When LiNi2BiO4 (C2/m) is calculated with PBE+U, the lattice constant a is 9.781 Å, the lattice constant b is 9.745 Å, the lattice constant c is 4.492 Å and the β of the conventional cell is 90.70 °. We ran GFN1-xTB (tight binding) on In2PAs (P-4m2) (+2% biaxial strain in the (100) plane, other dimensions held) (remark: without LO-TO splitting) and found that its top optical phonon is 306 cm-1.